Calculated properties

At the r²SCAN+rVV10 with HSE06 band edges level, a Te3SeO8(001)/CaNb2O4(011) heterostructure shows a valence band offset (Te3SeO8 relative to CaNb2O4) of -2.46 eV and a conduction band offset (Te3SeO8 relative to CaNb2O4) of -0.64 eV.

At the r²SCAN+rVV10 level, Mo(110) on a BN(0001) (layered boron nitride type) substrate shows a metal–substrate distance of 2.01 Å.

According to r²SCAN+rVV10, Ru(0001) on a Ga-ended 211 MAX-type Ti2GaC(0001) substrate has a metal–substrate distance of 2.05 Å.

According to r²SCAN+rVV10, ZrNi3(0001) covered by NbSe2(0001) has a work per unit area to separate the interface into two free surfaces of 2.16 J m⁻², a shortest distance across the interface of 2.36 Å and a contact potential difference V_CPD of 1.05 eV.

According to r²SCAN+rVV10, P21/m MoTe2(001) on I4/mmm Sr4P2O(001) has a shortest distance across the interface of 3.24 Å and an interfacial dipole energy of 1.32 eV.

At the r²SCAN with HSE06 band edges level, the 3C-SiC(100)–AuSb2 interface (remark: this method failed its lab check) shows an n-SBH of 0.12 eV and a p-SBH of 2.10 eV.

At the r²SCAN+rVV10 with HSE06 band edges level, a Ca4Bi2O(001)/Ba4As2O(001) heterostructure shows a valence band offset (Ca4Bi2O relative to Ba4As2O) of 1.78 eV and a conduction band offset (Ca4Bi2O relative to Ba4As2O) of 1.57 eV.

At the r2SCAN level, crystalline Zr3Hf on HfO2 (remark: a learned potential made the glass; this method failed its lab check) shows an EWF of 3.568 eV.